Computed values

Within r2SCAN+rVV10, O$_{10}$Sn$_{3}$Sr$_{4}$ (space group I4/mmm, No. 139) ((100) biaxial strain, ε$_{∥}$ = +2.4%, ε$_{⊥}$ = 0) is found to have a computed band gap of 2.09 eV.
BaCuTe2 (space group P4/nmm) (+1% biaxial strain in the (001) plane) was studied in rVV10, where its density of states within about 0.2 eV of the Fermi level equals 0.276 states/eV per atom.
HfMgPtZn (space group F-43m, No. 216) was studied in HSE06, where its density of states within about 0.4 eV of the Fermi level equals 0.317 states/eV per atom.
Pt$_{2}$SnY (space group P6$_{3}$/mmc, No. 194) was studied in HSE06, where its computed band gap equals 0.00 eV.
Cs$_{2}$I$_{6}$LiV (space group P-3m1, No. 164) was studied in PBEsol+DMFT, where its computed band gap equals 0.39 eV.
Within BEEF-vdW, Ge$_{2}$Hf$_{3}$SiZr$_{3}$ (space group P-62m, No. 189) is found to have an energy of formation of -0.63 eV per atom.
Within HSE06, Ag4InGa (space group Cmcm) (-1% biaxial strain in the (100) plane) is found to have a computed band gap of 0.00 eV.
N$_{4}$SrTi$_{2}$Zn (space group P4mm, No. 99) was studied in r2SCAN, where its energy of formation equals -1.16 eV per atom.
Within PBEsol, In$_{2}$MgPd$_{5}$ (space group I4/mmm, No. 139) is found to have a lowest optical phonon at the zone centre (negative if imaginary) of 46.62 cm⁻¹.
Hg2Cd3Se4Te (space group Imm2) (+2% biaxial strain in the (100) plane) was studied in SOGGA11, where its energy relative to the unstrained cell equals 4.343 meV/atom and its mean in-plane stress, positive in tension equals 1.227 GPa.
BiF$_{3}$ (space group P6$_{3}$/mmc, No. 194) (under 7.5 GPa pressure) was studied in PBEsol, where its median energy of the optical transitions equals 7.830 eV.
CdF$_{6}$Pb (space group R-3, No. 148) (under 6 GPa pressure) was studied in r2SCAN+rVV10, where its volume equals 13.2 Å³ per atom.
Within rMS-RPBEl, MnNb$_{2}$ (space group I4/mmm, No. 139) is found to have a density of states within about 0.2 eV of the Fermi level of 0.508 states/eV per atom and a mean Fermi velocity of 5.834 10⁵ m/s.
Within MACE-MPA-0 (machine-learned potential), Ba$_{2}$LuO$_{6}$W (space group P4/mmm, No. 123) is found to have a volume of 15.2 Å³ per atom.
Within HSE06+D3(BJ), S$_{3}$Se$_{2}$Sn$_{3}$Te (space group P3m1, No. 156) ((0001) biaxial strain, ε$_{∥}$ = +1.6%, ε$_{⊥}$ = 0) is found to have a computed band gap of 0.00 eV.
Co$_{3}$V (space group Pm-3m, No. 221) ((111) biaxial strain, ε = +1%) was studied in PBEsol, where its density of states within about 0.2 eV of the Fermi level equals 0.889 states/eV per atom, its mean Fermi velocity equals 2.690 10⁵ m/s, its energy relative to the unstrained cell equals 3.874 meV/atom and its mean in-plane stress, positive in tension equals 6.103 GPa.